According to rev-vdW-DF2, CH₃OH on Ir(111) + 2.5 Me-amd/nm² precoverage (1.61 nm² cell, Me-amd: N,N'-dimethylacetamidinate) (remark: this method missed its lab check on clean surfaces; the clean surface's cell may differ in width; it binds differently on the clean surface) has a change in adsorption energy from the clean surface (positive if weaker) of 0.01 eV.